Calculated properties

Crystal & System & Functional & Remark & Thermochemical threshold energy at 0 K [eV] \\
\hline
gas-phase dissociative ionization e⁻ + Fe(CO)3(CNMe) → Fe(CO)3⁺ + CNMe + 2 e⁻ & CNMe: methyl isocyanide & PBE0-D3(BJ)//ωB97X-D3(BJ) & not checked against measurements; a ground state's spin is unsure & 8.69 \\
the gas-phase dissociative ionization e⁻ + AlMe2Ph → AlMePh⁺ + CH3 + 2 e⁻ & - & r2SCAN-D4//ωB97X-D3(BJ) & not checked against measurements & 9.46 \\
gas-phase dissociative electron attachment e⁻ + SiEt(NMe2)3 → SiEt(NMe2)2⁻ + NMe2 & - & PBE0-D3(BJ)//ωB97X-D3(BJ) & not checked against measurements & 3.09 \\
gas-phase dissociative electron attachment e⁻ + SeCl(OiPr) → Se(OiPr) + Cl⁻ & - & PBE0-D3(BJ)//ωB97X-D3(BJ) & not checked against measurements & -0.85 \\
reaction Fe(C4H6)(CO)(g) + e⁻ → Fe(C4H6)⁻(g) + CO(g) & ligand: butadiene & r2SCAN-D4//ωB97X-D3(BJ) & not checked against measurements; a ground state's spin is unsure & 1.66 \\
gas-phase DEA reaction CClBr + e⁻ → CCl⁻ + Br & - & PBE0-D3(BJ)//ωB97X-D3(BJ) & not checked against measurements & 1.41 \\
MoF2⁺ + S + 2e⁻ channel in electron ionization of gaseous MoSF2 & - & PBE0-D3(BJ)//ωB97X-D3(BJ) & not checked against measurements & 13.36 \\
the gas-phase dissociative ionization e⁻ + InCl2(OSiH3) → InCl(OSiH3) + Cl⁺ + 2 e⁻ & - & CCSD(T)//ωB97X-D3(BJ) & not checked against measurements & 16.59 \\